ωB97M-V//PBE0-D3(BJ) gives the gas-phase reaction Co(Me-amd)2 → Co(Me-amd) + Me-amd (Me-amd: N,N'-dimethylacetamidinato) (remark: not checked against measurements; a ground state's spin is unsure) a bond dissociation enthalpy at 298 K of 395.8 kJ/mol, a Gibbs energy of reaction at 298 K and 1 bar of 342 kJ/mol, a Gibbs energy of reaction at 500 K and 1 bar of 303 kJ/mol and a Gibbs energy of reaction at 700 K and 1 bar of 264 kJ/mol.
DD-PBE0 predicts that amorphous indium gallium oxide (1:5 In:Ga) with one O replaced by N (O site, pre-defect bonds to Ga of 1.80/1.85/1.95 Å, E_F = E_C, vs. ½N2 and ½O2) (remark: a learned potential made the glass; not checked against measurements, and a related check on crystals missed; one site in one model) has a formation energy (charge +1) of 7.34 eV and a formation energy (charge -1) of 3.51 eV.
CCSD(T) with measured sublimation enthalpies gives the MoO2Br2/CH3CH(CH3)OH process for Mo, MoO2Br2(g) + 3 CH3CH(CH3)OH(g) → Mo(s) + 3 CH3C(CH3)O(g) + 2 HBr(g) + 2 H2O(g) a reaction enthalpy at 298 K of 1.35 eV.
DFT-r2SCAN predicts that an O atom (bonded to 4 In; 2.99 Å from the defect) at interstitial H (charge +1; as a hydroxyl; nearest metals In at 2.5 Å, In at 2.6 Å, In at 2.7 Å, In at 2.9 Å and In at 3.0 Å) in amorphous In-Zn mixed oxide with a molar In-to-Zn ratio of 5:1 (remark: not checked against measurements; a learned potential made the glass; without the cell's charged background, about 0.2 eV higher per unit of positive charge; with the core hole its sign may differ) has an initial-state O 1s binding-energy shift (relative to its element's mean in the defect-free film) of 0.46 eV and an initial-state O 1s binding-energy shift (relative to the same atom without the defect) of 0.02 eV.
binary-encounter-Bethe (BEB) theory on Hartree-Fock orbitals with an ωB97M-V threshold predicts that gaseous ZrCpH3 (name: (cyclopentadienyl)trihydridozirconium) (remark: not checked against measurements; Hartree-Fock's electronic state may differ from DFT's) has a total electron-impact ionization cross section at 70 eV of 16.1 Å², a total electron-impact ionization cross section at 100 eV of 15.5 Å², a total electron-impact ionization cross section at 200 eV of 12.2 Å², a total electron-impact ionization cross section at 500 eV of 7.07 Å² and a total electron-impact ionization cross section at 1000 eV of 4.28 Å².
r2SCAN+rVV10 gives a 5-layer stack of BN in Ab Bc Ca Ab Ba stacking (site order: bottom to top, uppercase = anion) (remark: not checked against measurements) a conduction band minimum relative to the vacuum above (at M) of -1.197 eV, a share of the conduction band minimum on layer 1 from the bottom of 1 %, a share of the conduction band minimum on layer 2 from the bottom of 8 %, a share of the conduction band minimum on layer 3 from the bottom of 25 %, a share of the conduction band minimum on layer 4 from the bottom of 44 % and a share of the conduction band minimum on layer 5 from the bottom of 22 %.
r2SCAN ΔSCF on r2SCAN+rVV10 geometries predicts that a Hf atom (in HfI3; bonded to 3 I, and to 4 N of the surface) of the adsorbed product of the step N-H* + HfI4 → N-HfI3* + HI on (0001)-oriented β-Si3N4 with surface concentrations of 6.0 × 10¹⁴ NH2/cm² and 6.0 × 10¹⁴ NH/cm² (adsorbed at an areal density of 0.67/nm²) (remark: not checked against measurements; the product may have lower forms; less sure for a transition metal in a compound) has a core-level Hf 4f7/2 binding-energy shift (relative to Hf bonded to 4 I in gaseous HfI4) of -3.11 eV, an initial-state part of the Hf 4f7/2 shift (relative to Hf bonded to 4 I in gaseous HfI4) of -2.26 eV and a final-state (screening) part of the Hf 4f7/2 shift (relative to Hf bonded to 4 I in gaseous HfI4) of -0.85 eV.
PW6B95-D3(BJ)//ωB97X-D3(BJ) gives the exchange reaction NbBr5(g) + BH3(g) → NbHBr4(g) + BH2Br(g) (remark: not checked against measurements) a reaction enthalpy at 298 K of 11.4 kJ/mol.
DFT-r2SCAN predicts that a stack of Al2O3 on Ga-terminated GaAs(001) (interface 2, the lower cation-terminated (001) face of GaAs against Al2O3) (remark: one small model of the interface; the same calculation in HSE06 missed its lab check) has a valence band offset (VBM of GaAs less that of amorphous Al2O3) of 2.15 eV and a conduction band offset (CBM of amorphous Al2O3 less that of GaAs) of 1.37 eV.
scalar-relativistic r2SCAN predicts that the isolated neutral Fe–In diatomic system (ΔE = E_pair − ΣE_atom, lowest electronic state identified) (remark: not checked against measurements) has an interaction energy (2.2 Å apart) of -1.052 eV and an interaction energy (2.4 Å apart) of -1.628 eV.
ωB97M-V/C-PCM//B3LYP-D4 with no outer waters gives the aqueous half-reaction [MoO(H2O)5]²⁺ + H⁺ + e⁻ ⇌ [Mo(OH)(H2O)5]²⁺ (remark: the same calculation in ωB97M-V/SMD missed its lab check) a standard reduction potential vs SHE of 0.00 V.
harmonic transition-state theory on r2SCAN+rVV10//rev-vdW-DF2 predicts that surface dissociation of adsorbed N2 to 2 adsorbed N atoms on the silicon-terminated (111) facet of NiSi2 (remark: the same calculation in rev-vdW-DF2 missed its lab check on barriers; the surface itself rearranges; a much lower path may exist) has a log10 of the forward rate constant in s⁻¹ (200 °C) of -24.1, a log10 of the forward rate constant in s⁻¹ (300 °C) of -18.3, a log10 of the forward rate constant in s⁻¹ (400 °C) of -14.2, a log10 of the backward rate constant in s⁻¹ (300 °C, per site at unit coverages) of -0.6 and a log10 of the reaction probability per collision from the gas (300 °C) of -30.7.
PBEsol ΔSCF on r2SCAN+rVV10 geometries gives a C atom (in C3H8N; bonded to 2 H, N and C) of the adsorbed product of the step Hf(NEtMe)4 → Hf(NEtMe)3* + NEtMe* on clean Si(100)-p(2×2) with buckled dimers (adsorbed at an areal density of 0.85/nm²) (remark: its lab check passed, but had no case like this; the product may have lower forms) a core-level C 1s binding energy (from the vacuum level of the adsorbate-free surface, calibrated to one measured line) of 290.37 eV.
DFT-r2SCAN predicts that an O atom (bonded to 1 In and 3 Zn; to 1 In and 2 Zn without the defect; 2.76 Å from the defect) at interstitial H (charge -1; as a hydroxyl; nearest metals Zn at 2.4 Å, Zn at 2.4 Å, Zn at 2.5 Å, Ga at 2.8 Å and In at 3.0 Å) in non-crystalline In–Ga–Zn oxide with [In]:[Ga]:[Zn] = 1:1:2 (remark: not checked against measurements; a learned potential made the glass; it may ionize in a larger cell; metals trap two of the electrons, and in HSE06 such forms are almost never as stable as charge +1; without the cell's charged background, about 0.2 eV higher per unit of positive charge; with the core hole its sign may differ) has an initial-state O 1s binding-energy shift (relative to its element's mean in the defect-free film) of -0.65 eV and an initial-state O 1s binding-energy shift (relative to the same atom without the defect) of 0.02 eV.
DFT-r2SCAN predicts that wurtzite-type AlN with scandium substituted on 45.8% of the cation sites (σ = 0, monodomain, single SQS configuration, Al26Sc22N48) has a piezoelectric constant e31 of -0.79 C/m², a piezoelectric constant e15 of -0.17 C/m² and a piezoelectric constant e31,f of a clamped film of -3.66 C/m².
rev-vdW-DF2 gives decomposition of surface-bound SiF to F* and Si* on Si-terminated CoSi2 (111) (remark: the saddle has no imaginary mode on a rigid slab) a F-Si distance in the transition state (breaking bond) of 1.93 Å, a net Bader charge on the adsorbate in the transition state of -0.31 e and a zero-point correction to the forward barrier of -0.04 eV.
r2SCAN + T-matrix and Boltzmann transport predicts that Bi replacing In in cubic InP in F-43m, No. 216 (neutral charge state, defect density 1×10²⁰ cm⁻³) (remark: this method missed its lab check) has a lattice thermal conductivity at 300 K (free paths limited by boundaries to 20 nm) of 3.57 W/(m K), a lattice thermal conductivity at 300 K (free paths limited by boundaries to 100 nm) of 7.18 W/(m K) and a lattice thermal conductivity at 300 K (free paths limited by boundaries to 1000 nm) of 12.1 W/(m K).
r2SCAN with HSE06 band edges gives W replacing Hf in ferroelectric orthorhombic HfO2 (at the chemical-potential limit giving the lowest formation energy, Δμ(W) = 0 eV, Δμ(Hf) = -5.04 eV (elemental references)) (remark: not checked against measurements) a formation energy with Fermi level at valence band top (charge -4) of 21.05 eV and a formation energy with Fermi level in mid gap of 0.81 eV.
DFT-r2SCAN predicts that Re replacing Zr in m-ZrO2 (net magnetization 3 μB (q = 0), 2 μB (q = -1)) (remark: the host also self-traps holes; such values missed their lab check) has an emission width at 0 K (hole capture at charge -1) of 0.50 eV.
DFT-HSE06 gives N on O's site next to interstitial H in cubic Y2O3 in Ia-3 (in its lowest form at each charge) (remark: the pair may not be bound; not checked against measurements) a transition level above the valence band top at a hydrostatic volume change of -1.5% (0/-2) of 4.570 eV, a transition level above the valence band top at a hydrostatic volume change of +1.5% (0/-2) of 4.503 eV, a transition level above the valence band top at -2% biaxial strain in the (001) plane in the most favourable orientation (0/-2) of 4.579 eV, a transition level above the valence band top at +2% biaxial strain in the (001) plane in the most favourable orientation (0/-2) of 4.457 eV, a transition level above the valence band top at -1% strain under uniaxial stress along [110] in the most favourable orientation (0/-2) of 4.541 eV and a transition level above the valence band top at +1% strain under uniaxial stress along [110] in the most favourable orientation (0/-2) of 4.524 eV.
HSE06 on r2SCAN geometries predicts that a Ga atom (neighbours O at 1.81, 1.83, 1.86 and 1.91 Å; nearest metal Ga at 3.02 Å; 2.25 Å from the defect) at an O vacancy (charge +1; the missing O was bonded to 3 Ga; nearest metals Ga at 1.9 Å, Ga at 2.3 Å, Ga at 2.5 Å, Ga at 2.7 Å and Ga at 2.9 Å) in amorphous Ga2O3 (remark: a learned potential made the glass; the structure isn't a minimum in HSE06; this form is never the stable one in HSE06) has a net s spin on the atom (in its PAW sphere) of 0.002 electrons, a net p spin on the atom (in its PAW sphere) of 0.002 electrons and a net d spin on the atom (in its PAW sphere) of 0.002 electrons.
transition-state theory on PBEsol gives a single Ir atom adsorbed at a close-packed step of Ta(110) (remark: the same calculation in r2SCAN+rVV10 missed its lab check on barriers) a rate per path of hopping on the terrace (25 °C) of 0.093 s⁻¹, a rate per path of hopping on the terrace (100 °C) of 40 s⁻¹, a rate per path of hopping on the terrace (250 °C) of 41000 s⁻¹ and a rate per path of hopping on the terrace (400 °C) of 1.9e+06 s⁻¹.
DFT-r2SCAN gives an O atom (bonded to 1 In and 2 Ga; 2.98 Å from the defect) at an O vacancy (charge +2; the missing O was bonded to 1 In and 2 Ga; nearest metals Ga at 2.1 Å, In at 2.3 Å, Ga at 2.8 Å, In at 3.4 Å and Ga at 3.4 Å) in amorphous In-Ga mixed oxide with a molar In-to-Ga ratio of 3:1 (remark: not checked against measurements; a learned potential made the glass; includes a lasting rearrangement of the glass; without the cell's charged background, about 0.2 eV higher per unit of positive charge; with the core hole its sign may differ) an initial-state O 1s binding-energy shift (relative to its element's mean in the defect-free film) of -0.09 eV and an initial-state O 1s binding-energy shift (relative to the same atom without the defect) of 0.21 eV.
DFT-r2SCAN gives an O atom (bonded to 3 In and 1 Zn; 3.79 Å from the defect) at interstitial H (charge -1; as a hydroxyl; nearest metals In at 2.6 Å, Ga at 2.7 Å, In at 2.8 Å, In at 2.9 Å and In at 2.9 Å) in amorphous In-Ga-Zn oxide (In:Ga:Zn = 2:2:1) (remark: not checked against measurements; a learned potential made the glass; the structure isn't a minimum in HSE06; metals trap two of the electrons, and in HSE06 such forms are almost never as stable as charge +1; includes a lasting rearrangement of the glass; without the cell's charged background, about 0.2 eV higher per unit of positive charge; with the core hole its sign may differ) an initial-state O 1s binding-energy shift (relative to its element's mean in the defect-free film) of 0.09 eV and an initial-state O 1s binding-energy shift (relative to the same atom without the defect) of 0.03 eV.
r2SCAN+rVV10 predicts that H2S adsorbate on 4H-SiC(000-1) with a complete C–H termination layer (molecular adsorbate, areal density 1.02 nm⁻²) has a net Bader charge on the adsorbate of 0.00 e and a vacuum level shift on adsorption of 0.38 eV.
PBE0-D3(BJ)/SMD//B3LYP-D4 with no outer waters predicts that the aqueous conversion of [VO2(H2PO4)(OH)]⁻ (tetrahedral, singlet, ligand bound by 1 phosphoryl O, protonated at phosphoryl O ×2) to [VO2(HPO4)(H2O)]⁻ (trigonal bipyramidal, singlet, ligand bound by 2 phosphoryl O, protonated at phosphoryl O) (balanced by liquid water; ligand, in any protonation state: phosphate) (remark: not checked against measurements) has a standard Gibbs energy change at 25 °C of 15.9 kJ/mol.
DFT-r2SCAN gives C on O's site in a stack of monoclinic HfO2(010) between TiN(001) electrodes with 7.5 more O per nm² (1.0 Å from the electrode's outer plane at interface 1, at a site bonded to 1 Hf + 1 Ti, 9.4×10¹³ per cm²) (remark: one site in one model; the defect moves or rebonds away from this site; not checked against measurements) a formation energy at the electrode's Fermi level (against graphite and O2 molecules) of 5.59 eV.
DFT-r2SCAN predicts that a Ga atom (bonded to 5 O; to 6 O without the defect; 2.32 Å from the defect) at an O vacancy holding one H (charge +1; as H on metal; the missing O was bonded to 1 In and 3 Ga; nearest metals Ga at 2.0 Å, Ga at 2.3 Å, Ga at 2.4 Å, In at 2.5 Å and Ga at 3.7 Å) in amorphous InGaZnO4 (remark: not checked against measurements; a learned potential made the glass; without the cell's charged background, about 0.2 eV higher per unit of positive charge; with the core hole its sign may differ) has an initial-state Ga 1s binding-energy shift (relative to its element's mean in the defect-free film) of 0.29 eV and an initial-state Ga 1s binding-energy shift (relative to the same atom without the defect) of 0.14 eV.
HSE06-D3(BJ)//r2SCAN+rVV10 predicts that the etch step (*O)2SiF(OH) + HF(g) + NH3(g) → (*O)2SiF2 + H2O(g) + NH3(g) (HF replacing OH, with NH3 as the proton's relay) on hydroxylated α-quartz SiO2(0001) (9.7 geminal silanols/nm²) (1.44 nm² slab model) (remark: r2SCAN+rVV10 missed its lab check on barriers; a higher saddle may lie on the way; the saddle covers only a later part of the step; the saddle may be that of another motion) has a transition-state energy (relative to the separated reactants) of -0.57 eV.
r2SCAN+rVV10//rev-vdW-DF2 gives a (001)-oriented surface of PtSi in Pnma, No. 62 (outer planes as cut: Si/Pt/Pt/Si at depths of 0.0/0.7/1.3/2.0 Å, axes: 5.7 × 3.6 × 6.0 Å) (remark: not checked against measurements) a work function of 4.90 eV. Experiment gives PtSi (Pnma) a work function of 4.97 eV.
ωB97M-V//PBE0-D3(BJ) predicts that the gas-phase reaction Rh(hfac)(CO)2 + NH3 → Rh(NH2)(CO)2 + Hhfac (hfac: hexafluoroacetylacetonato) (remark: not checked against measurements) has a reaction enthalpy at 298 K of 174.1 kJ/mol, a Gibbs energy of reaction at 298 K and 1 bar of 157 kJ/mol, a Gibbs energy of reaction at 500 K and 1 bar of 144 kJ/mol and a Gibbs energy of reaction at 700 K and 1 bar of 131 kJ/mol.
CCSD(T)//ωB97X-D3(BJ) gives gaseous IrI4 (name: iridium tetraiodide) (remark: not checked against measurements; probably a little low, as the bonds to iodine come out too short) a vertical electron affinity of 3.37 eV.